First-principles data

crystal; space group; functional; result
Ce₂TlCs₃Se₆; C2/m; r2SCAN+rVV10; "field gradient Vzz (Tl) 5.25 ×10²¹ V/m²; field gradient's asymmetry (Tl) 0.63"
ReRbH₂Cl₈; P1̄; r2SCAN+rVV10; mean electron mass 3.10 electron masses
Pt₄Sr₂Si₃; I4̄m2; r²SCAN; energy of formation -0.93 eV per atom
W2OF8; P2/c; r2SCAN+U+rVV10 shifted to the HSE06 gap; "theoretical onset above band gap 0.01 eV; onset of direct absorption at 10 per μm 2.50 eV; direct absorption at 589 nm 1.4 per μm; efficiency of an ideal solar cell 0.5 μm thick by direct absorption 16.3 %"